According to PW6B95-D3(BJ)//ωB97X-D3(BJ), the vapor-phase conversion of WOF4 and CO to WF4 and CO2 via oxygen transfer (remark: the same calculation in ωB97M-V missed its lab check on activation energies; part of the path wasn't followed, so the barrier may be higher; a far lower saddle may exist) has an activation enthalpy ΔH‡ at 298 K relative to separated reactants (singlet pathway) of 156.0 kJ/mol.
At the CCSD(T)//PBE0-D3(BJ) level, the gas-phase reaction Te(OiPr)2 → TeH(OiPr) + Me2CO (remark: not checked against measurements) shows a ΔrH(298 K) of 38.7 kJ/mol.
At the PBE0-D3(BJ)//ωB97X-D3(BJ) level, the gas-phase dissociative electron attachment e⁻ + GaMeF2 → GaF2⁻ + CH3 (remark: not checked against measurements) shows a minimum energy thermochemically required for the reaction at 0 K of 0.44 eV.
According to RPBE on r2SCAN geometries, P interstitial in a-Ta2N (relaxed from the largest voids, mean over sites) (remark: the same calculation in r2SCAN missed its lab check; a learned potential made the glass; the glass settled further at some sites; other atoms move most in some hops; single hops understate the barrier to diffusion) has a lowest single-hop migration barrier of 1.93 eV and a formation energy of the saddle-point configuration of the lowest-barrier hop, with μ_P = E(bulk P) of 0.22 eV.
According to r2SCAN+rVV10//rev-vdW-DF2, the surface reaction CHNH_ads → CNH_ads + H_ads on Ti5Si3(0001), Si/Ti termination (remark: not checked against measurements; run without spin, with rev-vdW-DF2's change with spin added; the program warned about an electronic state) has a ΔE of reaction with adsorbates at infinite separation of -0.65 eV.
According to r2SCAN+rVV10, Sb adatom defect on a suspended 1T-HfS2 monolayer (remark: a further charge may be stable) has a preferred charge state when the Fermi level lies at the middle of the band gap of 1 e.
At the RPBE at r2SCAN's lattice level, the O_{i}–Si_{Hf} center in ordered Hf0.5Zr0.5O2 [Pc] (polar orthorhombic phase, Hf and Zr in alternate (001) planes, charge 0, C1 symmetry, local vibrational mode: the only one, mainly a stretch of O-O) (remark: its lab check passed, but had no case like this; the structure may be metastable in r2SCAN) shows a harmonic frequency of 974 cm⁻¹.
At the DFT-r2SCAN level, CSi [P63mc] (4H polytype, in compression along [0001], other stresses relaxed) (remark: past the first instability in r2SCAN) shows a lateral strain ε_lat parallel to [2-1-10] at 24% axial shortening of 6.1 %, a lateral strain ε_lat parallel to [2-1-10] at 26% axial shortening of 7.3 %, a lateral strain ε_lat parallel to [2-1-10] at 28% axial shortening of 8.8 % and a lateral strain ε_lat parallel to [2-1-10] at 30% axial shortening of 10.6 %.
According to r2SCAN + transition-state theory with r2SCAN vibrations, the Cu adatom on (20-1)-oriented C2/m CuAl with a mixed Al/Cu top layer (ideal cut, cell with β = 125°) (remark: this method missed its lab check on pure metals' adatoms; a lower path may exist; a lower form of the defect may exist; another, rearranged cut of this plane is lower; this ideal face wouldn't be stable in equilibrium) has a log₁₀(D⊥ / cm² s⁻¹) of the defect at 300 °C, perpendicular to [0-10] of -14.2, a base-10 logarithm of the surface mass-transport coefficient δD in cm³ s⁻¹ across [0-10] at 100 °C, stoichiometric material of -31.9, a base-10 logarithm of the surface mass-transport coefficient δD in cm³ s⁻¹ across [0-10] at 300 °C, stoichiometric material of -24.0 and a base-10 logarithm of the surface mass-transport coefficient δD in cm³ s⁻¹ across [0-10] at 400 °C, stoichiometric material of -21.8.
At the ωB97M-V//ωB97X-D3(BJ) level, the gas-phase dissociation disilazane⁺ → SiH3NHSiH2⁺ + H (remark: not checked against measurements) shows a 0 K dissociation energy of 1.14 eV.
According to DD-PBE0, an interstitial O2 molecule in amorphous In-Ga-Zn oxide (In:Ga:Zn = 5:1:3) (at a site beside a void where it rests at charge 0 as a triplet O2 molecule, with O bonded to Zn at 2.40 Å, In at 2.62 Å, and O bonded to no metal, Fermi level at the conduction band minimum, against O2 gas) (remark: a learned potential made the glass; not checked against measurements, and a related check on crystals missed; without dispersion; one site in one model) has a formation energy in charge state 0 of 1.54 eV, a formation energy in charge state -1 of 0.72 eV and a formation energy in charge state -2 of 0.00 eV.
According to DFT-HSE06, interstitial Ca in diamond cubic Si [Fd-3m] (net spin 0 μB at charge +2 and 1 μB at charge +1) (remark: such barriers missed their lab check, and real ones can be far lower) has a Marcus electron-capture barrier, q = +2 of 0.63 eV.
At the HSE06 on r2SCAN geometries level, an O atom (bonded to 2 Ga and 2 Zn; 3.66 Å from the defect) at interstitial H (charge -1; as a hydroxyl; nearest metals Ga at 2.5 Å, Zn at 2.5 Å, In at 2.7 Å, Zn at 3.0 Å and In at 3.1 Å) in low-density amorphous InGaZnO4 (5.24 g/cm³) (remark: such values missed their lab check; a learned potential made the glass; it may ionize in a larger cell; metals trap two of the electrons, and in HSE06 such forms are almost never as stable as charge +1; includes a lasting rearrangement of the glass) shows an electric quadrupole coupling constant C_Q of the O-17 nucleus of -3.51 MHz.
At the HISS + transition-state theory with a kT/h prefactor level, an S vacancy near the interface between amorphous HfO2 and monolayer WS2, HfO2 on top (1.5 Å into the monolayer WS2 from interface 1, total charge 0, reaction: the S vacancy + H2 → 2 H on its cations) (remark: one path at one site in one model; a lower spin state wasn't relaxed; not checked against measurements) shows a lg(kf/s⁻¹), ZPE-corrected, at 125 °C of 5.4, a lg(kf/s⁻¹), ZPE-corrected, at 400 °C of 8.7, a common logarithm of the zero-point-corrected back-reaction rate in s⁻¹ at 125 °C of -2.8 and a common logarithm of the zero-point-corrected back-reaction rate in s⁻¹ at 400 °C of 3.9.
According to transition-state theory on r2SCAN+rVV10, the reaction Ru(dmbd)(CO)3 → Ru(dmbd)(CO)2* + CO (Ru(dmbd)(CO)3 = tricarbonyl(2,3-dimethylbutadiene)ruthenium) on OH- and NH-terminated β-Si3N4(0001) (6.0 OH/nm², 6.0 NH/nm²) (1.50 nm² cell, gas at 10 Pa) (remark: not checked against measurements; the slab has a lower form; with estimated vibrations) has an Arrhenius activation energy for desorption of the gaseous product at 250 °C of 0.13 eV, a log₁₀ of the Arrhenius prefactor for desorption of the gaseous reaction product, in s⁻¹, at 250 °C of 13.2 and a base-10 logarithm of the product desorption rate constant in s⁻¹ at 250 °C of 12.0.
At the HSE06 ΔSCF on r2SCAN geometries level, the H_{i}–V_{N} center in wurtzite AlN (charge 0, atom: Al with 1 H at 1.64 Å and 3 N at 1.89 to 1.91 Å, 1.6 Å from the defect) (remark: such values missed their lab check, which had only other elements) shows an Al 2p core-level shift relative to the perfect crystal of 0.18 eV.
According to PBE0-D3(BJ)//ωB97X-D3(BJ), the gas-phase dissociative ionization e⁻ + HfCl3(OSiMe3) → HfCl3 + OSiMe3⁺ (rearranged) + 2 e⁻ (remark: not checked against measurements) has a minimum energy thermochemically required for the reaction at 0 K of 12.07 eV.
According to rev-vdW-DF2, the step in which adsorbed CCHCH2CCCHCHC and adsorbed O react to give adsorbed CCHCHCCCH2CC and adsorbed OH on Ir(211) (remark: not checked against measurements) has a ΔE of reaction with adsorbates at infinite separation of 0.43 eV.
According to DFT-r2SCAN, a F_{i} center in Al3Ti [I4/mmm] (D022 structure) (remark: not checked against measurements) has a relative formation energy of F (most stable site = 0) under extreme Al-rich conditions, at which a native defect forms at no energy cost of 1.10 eV, a relative formation energy of F (most stable site = 0) under extreme Ti-rich conditions, at which a native defect forms at no energy cost of 0.00 eV and a defect formation energy relative to the lowest-energy F site, with chemical potentials halfway between their extremes of 0.10 eV.
At the ωB97X-D3(BJ) level, gaseous MoMeF5⁺ (doublet, rearranged, cation of: pentafluoro(methyl)molybdenum) shows a charge on the Mo atom from Hirshfeld population analysis (HPA) of 1.20 e, a lowest F Hirshfeld atomic charge of -0.14 e, a most positive stockholder (Hirshfeld) charge of any F atom of -0.06 e, an integrated spin density on the Mo atom (Hirshfeld partitioning) of 0.79, a lowest Hirshfeld spin population on a single F atom of 0.01 and a maximum Hirshfeld net spin (α − β) at any one fluorine centre of 0.08.
According to scalar-relativistic PBE0, an isolated Cu⁰–Lu⁰ atom pair (lowest electronic state found, head-on collision, by centre-of-mass energy) (remark: not checked against measurements) has an apsis of the collision at 1 eV of 1.897 angstrom, an apsis of the collision at 3 eV of 1.774 angstrom, an apsis of the collision at 10 eV of 1.547 angstrom, an apsis of the collision at 30 eV of 1.317 angstrom, an apsis of the collision at 100 eV of 1.068 angstrom and an apsis of the collision at 300 eV of 0.851 angstrom.
At the transition-state theory with Eckart tunneling on PW6B95-D3(BJ)//ωB97X-D3(BJ) level, the metathesis reaction SiHCl3 + AlH3 → SiH2Cl2 + AlH2Cl in the gas phase (remark: not checked against measurements; overstated, as the saddle lies below the reactants) shows a log10 of the high-pressure-limit rate constant (cm³ molecule⁻¹ s⁻¹) at 100 °C of -13.3, a log10 of the high-pressure-limit rate constant (cm³ molecule⁻¹ s⁻¹) at 200 °C of -13.4, a log10 of the high-pressure-limit rate constant (cm³ molecule⁻¹ s⁻¹) at 300 °C of -13.4 and a log10 of the high-pressure-limit rate constant (cm³ molecule⁻¹ s⁻¹) at 400 °C of -13.3.
At the r2SCAN+rVV10 level, (cyclopentadienyl)tris(dimethylamido)hafnium adsorbed on a full inhibitor layer of aniline (bound by aniline → C6H6N* + ½ H2; 5.4 per nm²), less one molecule per cell, on bare Cu(111) slab (1.48 nm² cell) (remark: not checked against measurements) shows a molecular E_ads, negative for exothermic adsorption of -0.61 eV.
At the ωB97M-V//ωB97X-D3(BJ) level, gaseous W(CO)3(NH3) (name: amminetricarbonyltungsten) (remark: not checked against measurements) shows a VIE of 7.13 eV, a VEA of 0.70 eV, an electron affinity E(optimized neutral) − E(optimized anion) of 0.86 eV and a VDE (anion) of 1.02 eV.
At the harmonic transition-state theory on RPBE//rev-vdW-DF2 level, cyclo[C(CHCH)CHCHCHCHCH](ads) + O(ads) → cyclo[C(CHC)CHCHCHCHCH](ads) + OH(ads) on Ru(10-11) shows a 200 °C forward rate constant per site at unit coverages, log10(k/s⁻¹) of -0.3, a 300 °C forward rate constant per site at unit coverages, log10(k/s⁻¹) of 2.1, a 400 °C forward rate constant per site at unit coverages, log10(k/s⁻¹) of 3.7 and a lg(k_rev/s⁻¹) at 300 °C, site-normalised, unit coverages of 4.2.
According to rev-vdW-DF2, SiClN(CH3)2 on the Si-terminated C49-TiSi2(021) surface (a < c < b) (remark: this method missed its lab check) has an E_f vs. CH4(g), NH3(g), SiH4(g), HCl(g) and H2(g) of -0.49 eV.
According to r2SCAN+rVV10 with HSE06 band edges, a Sn_{Te} center in alpha-MoTe2 has a q_max (stable charge states) of 0.00 e.
According to transition-state theory on CCSD(T)//PBE0-D3(BJ), the gas-phase reaction SiMe3(OEt) → SiMe3(OH) + C2H4 (remark: not checked against measurements) has a log10 k∞ (s⁻¹) at 200 °C of -16.6, a log10 k∞ (s⁻¹) at 300 °C of -11.2 and a log10 k∞ (s⁻¹) at 400 °C of -7.5.
At the harmonic transition-state theory on r2SCAN+rVV10//rev-vdW-DF2 level, the dissociation of adsorbed BI3 into adsorbed BI2 and I on Mo(111) (remark: the same calculation in rev-vdW-DF2 missed its lab check on barriers; no saddle was found on the path; a reactant or product has no intact minimum; further bonds break past the saddle) shows a log10 of the forward rate constant in s⁻¹ at 200 °C of 12.9, a log10 of the forward rate constant in s⁻¹ at 300 °C of 13.0, a log10 of the forward rate constant in s⁻¹ at 400 °C of 13.0 and a log10 of the reaction probability per gas-surface collision at 300 °C of 0.0.
At the HSE06//r2SCAN+rVV10 level, initially bare Ge(100), with buckled dimers (p(2×2)), after adsorbing 4.7 Br per nm² (1.28 nm² cell) (remark: r2SCAN+rVV10 missed its lab check on level shifts) shows a change in the vacuum level from the unmodified surface, with potentials aligned deep in the slab of 1.09 eV.
According to DFT-r2SCAN, SiGe (F-43m) with Bi replacing 3.7% of the Ge atoms (8.7×10²⁰ cm⁻³) (ordered alloy, periodic array of neutral dopants, at the undoped r2SCAN lattice, no spin-orbit coupling) (remark: not checked against measurements) has an EF − E_CBM of the pure host at equal electron concentration with a homogeneous compensating background charge of 0.260 eV.
At the DFT-r2SCAN level, one H atom captured by the Al monovacancy in AlNi [Pm-3m] (H next to 2 Ni and 2 Al, one Ni atom moved from its own site to a site of Al) shows a H Bader charge of -0.49 e and a QTAIM atomic basin volume of H of 5.0 Å^3.